Computed values

Q: What does DFT-r2SCAN give for Mg2CaS3 (space group P-3m1)?
A: The mean electron effective mass is 0.49 m_e.

Task: estimate the DFT-PBEsol result for CsHBrI (space group Pm).
Answer: mean electron effective mass 0.34 m_e

Task: estimate the DFT-r2SCAN result for PbCd2SSe2 (space group P-3m1).
Answer: mean electron effective mass 0.21 m_e

Task: estimate the DFT (LDA) result for Cs4Au2SbAs (space group Amm2).
Answer: mean electron effective mass 0.35 m_e

Q: What does r²SCAN+rVV10 give for BiSb3S4Se2 (space group Cm)?
A: The mean electron effective mass is 0.24 m_e.

Q: What does DFT (LDA) give for ZnCdRb2P2 (space group P-6m2) (remark: doubtful: the gap is so narrow that the bands may be inverted)?
A: The mean electron effective mass is 0.07 m_e.

Task: estimate the DFT-PBEsol result for Co4S3OCl4 (space group P3m1).
Answer: mean electron effective mass 1.66 m_e

Q: What does optB88-vdW give for ScSb3SeTe5 (space group R3m) (remark: doubtful: the gap is so narrow that the bands may be inverted)?
A: The mean electron effective mass is 0.18 m_e.

Q: What does DFT-PBEsol give for ordered Mg0.2Cd0.8Te (space group I-4)?
A: The mean electron effective mass is 0.08 m_e.

Q: What does DFT-r2SCAN give for Mg2PbH6 (space group P4/mmm)?
A: The mean electron effective mass is 0.40 m_e.

Task: estimate the WC result for Mg4HgSeTe4 (space group I-4).
Answer: mean electron effective mass 0.15 m_e

Q: What does rVV10 give for YClIBr (space group C2)?
A: The mean electron effective mass is 1.24 m_e.

Task: estimate the DFT-r2SCAN result for Sr2P2O2S3 (space group C2/m) (remark: doubtful).
Answer: mean electron effective mass 0.39 m_e

Q: What does HISS give for SnInCaH (space group P3m1)?
A: The mean electron effective mass is 0.19 m_e.

Task: estimate the DFT-PBEsol result for YInSc2N4 (space group P2/m).
Answer: mean electron effective mass 0.26 m_e

Task: estimate the DFT-PBEsol result for AlPS3Se (space group P1).
Answer: mean electron effective mass 0.68 m_e

Q: What does DFT-PBEsol give for Na4K2Rb2Se3S (space group I4mm)?
A: The mean electron effective mass is 0.25 m_e.

Task: estimate the DFT (LDA) result for VCs3O4 (space group Imm2).
Answer: mean electron effective mass 0.72 m_e

Task: estimate the DFT-PBEsol result for ZnCd3SSeTe2 (space group Cm).
Answer: mean electron effective mass 0.06 m_e

Q: What does DFT-r2SCAN give for Cs3RbPd2Se4 (space group C2) (remark: doubtful)?
A: The mean electron effective mass is 0.91 m_e.

Q: What does DFT-PBEsol give for Rb2CsCl3 (space group P-3m1)?
A: The mean electron effective mass is 0.41 m_e.

Q: What does DFT-r2SCAN give for GaMg2KO4 (space group I-42m)?
A: The mean electron effective mass is 0.36 m_e.

Task: estimate the DFT-PBEsol result for CdBe6S7 (space group R3m).
Answer: mean electron effective mass 0.40 m_e

Q: What does DFT-r2SCAN give for AsPO4 (space group Cmcm)?
A: The mean electron effective mass is 1.26 m_e.